Computed values

[HSE06 hybrid DFT] cubic lanthanum sesquioxide, Pb_La (site 1 of 2), 1 in 16 (remark: doubtful: it includes the strain energy of another functional's geometry): energy of substitution = 7.51 eV